Simulation summary

| compound | symmetry | case | method | remark | formation energy per atom [eV atom⁻¹] | experimental value |
|---|---|---|---|---|---|---|
| CrTi6Sb2 | Amm2, no. 38 | - | r2SCAN | doubtful: it includes the strain energy of another functional's geometry | -0.3 | - |
| CaC2 | P-1 | started as P-1 (form 2) | PET-MAD-S 1.6 (machine-learned potential) | doubtful | -0.2 | CaC2 (C11, I4/mmm): formation enthalpy = -59.8 kJ/mol (298 K) |
| tripotassium hexafluoroaluminate (K3AlF6) | I4/m, no. 87 | - | PBEsol+D3(BJ) | - | -3.2 | K3AlF6 (I41/a): formation enthalpy = -3358.1 kJ/mol |
| Ni7Pd5 | Cmmm, no. 65 | - | HSE06 | doubtful: the cell isn't fully relaxed | -0.2 | - |
| MoHf3S5Te3 | P3m1, no. 156 | - | optB88-vdW | - | -1.2 | - |
| CdInSb | R3m, no. 160 | - | HSE06 | doubtful: it includes the strain energy of another functional's geometry | 0.0 | - |
| SnZrPtSe6 | P-31m, no. 162 | - | PET-MAD-S 1.6 (machine-learned potential) | doubtful: it includes the strain energy of another functional's geometry | -0.8 | - |
| Ga2YAg3Se6 | I-4, no. 82 | - | PET-MAD-S 1.6 (machine-learned potential) | - | -0.8 | - |
| AlIn2Se4 | P-42c, no. 112 | - | PET-OMat-S (machine-learned potential) | - | -0.6 | - |
| CaTl2Bi2 | I4/mmm | - | r2SCAN-L | doubtful: it includes the strain energy of another functional's geometry | -0.2 | - |
| IrTeBr | P3m1 | - | vdW-DF2 | - | -0.4 | - |
| Pb2BaNa2Te4 | C2/m, no. 12 | - | r2SCAN | doubtful: it includes the strain energy of another functional's geometry | -0.9 | - |
| Ba3GeO4 | P4/mmm, no. 123 | - | HSE06 | - | -2.0 | - |
| B3Al4As6Sb | Imm2, no. 44 | - | r2SCAN | - | -0.1 | - |
| CoNbSi | F-43m, no. 216 | - | PBEsol | - | -0.7 | - |
| WTi5 | Amm2, no. 38 | - | PBEsol | - | 0.0 | - |
| LaPd3B | Pm-3m | - | r2SCAN | - | -0.6 | - |
| Sn2IrRhBa | P4/nmm, no. 129 | - | MS-B86bl | - | -0.5 | - |
| K4Na2SbBi | P-6m2, no. 187 | - | PBEsol | - | -0.4 | - |
| Mo2RhAl | P4/mmm | - | HSE06 | - | -0.2 | - |
| PbSnCdTe3 | Imm2 | - | PBEsol | - | -0.3 | - |
| ordered Ta0.5Nb1.5CoSi2 | Cm, no. 8 | - | PBEsol | - | -0.8 | - |
| Mg2HgZn2Se5 | I-4m2 | - | PBEsol | - | -0.8 | - |
| ordered Zr0.5Ti0.5PtSi | P-4m2, no. 115 | - | N12 | - | -0.9 | - |